Within PBEsol, BeMn3Se4 (R3m) (remark: not the ground state) is found to have a D(E) averaged from about 0.2 eV below to about 0.2 eV above EF of 0.398 states/eV per atom, a degree of spin polarisation around EF of -42.68 % and a maximum site-projected spin moment of 4.267 μ_B.

Cd2Sn2SeTe3 (R3m) (on the lattice of Pb2Sn2SeTe3) was studied in PBEsol, where its mean nearest-neighbour distance equals 2.992 Å and its average Cd-site bond length (6 nearest neighbors) equals 3.099 Å.

ilmenite-type MnIrO3 was studied in PBEsol (remark: not the ground state; without LO-TO splitting), where its highest Γ-point phonon frequency equals 571 cm^-1.

Within HSE06, Li2TlGaTe4 (I-4) (+1% uniaxial strain along [001]) is found to have a calculated lowest direct bandgap of 1.739 eV.

KCdSbBrCl5 (P1) was studied in RS-DDH, where its calculated VBM–CBM gap equals 5.26 eV.

Within PET-OMat-S+D3(BJ) (machine-learned potential), MgVO3 (Cmcm) (-2% uniaxial strain along [001]) (remark: without LO-TO splitting) is found to have a highest Γ-point phonon frequency of 966 cm^-1.

ordered Sc0.5Al0.5N (R-3m) was studied in PBEsol (remark: without LO-TO splitting), where its highest Γ-point phonon frequency equals 681 cm^-1.

Sc6OsRu3Au2 (I4mm) was studied in PBEsol, where its ΔEf equals -0.66 eV atom⁻¹.

MgHgS2 (R3m) was studied in evGW@r²SCAN, where its calculated VBM–CBM gap equals 1.97 eV.

Pd5Pb (C2/m) was studied in r²SCAN, where its volume equals 16.1 Å3/atom.

Within PBEsol, AlSiO3 (P-31m) is found to have a C13 of 73.41 GPa, a C33 of 239.7 GPa, a C44 of 58.95 GPa, a Poisson's ratio (Voigt–Reuss–Hill average) of 0.261, a polycrystalline longitudinal sound velocity of 9.327 km s⁻¹ and a S-wave velocity of the polycrystalline material of 5.303 km s⁻¹.

Within PBEsol+SOC, Co5Si (Cmmm) is found to have a net magnetization of 0.93 μB/atom.

Mg2Ge (P4/nmm) was studied in HSE06 (remark: doubtful: it includes the strain energy of another functional's geometry), where its ΔEf equals -0.21 eV atom⁻¹. Measurements on Mg2Ge (Fm-3m) find a formation enthalpy of -27.53 kcal/mol (298 K).

MgIn4As4Se (R3m) was studied in r²SCAN, where its volume equals 28.2 Å3/atom.

Sc2HfCu (P4/mmm) (+1% uniaxial strain along [001]) was studied in PBEsol, where its D(E) averaged from about 0.2 eV below to about 0.2 eV above EF equals 1.008 states/eV per atom, its mean carrier speed at the Fermi energy equals 2.842 10⁵ m/s, its strain energy Es equals 0.453 meV per atom and its axial stress under uniaxial loading (tensile positive) equals 0.873 GPa.

Within HSE06, CdScAsSe (R3m) is found to have a calculated VBM–CBM gap of 2.48 eV.